1. TiO2:Al (rutile, 2 Al_Ti + 1 V_O in 12 f.u.), relaxed to zero stress, lowest-energy configuration sampled: HSE06 on r²SCAN+rVV10 geometries (remark: not checked against measurements) energy relative to 0.833 rutile TiO2 + 0.083 corundum Al2O3 132.2 meV per formula unit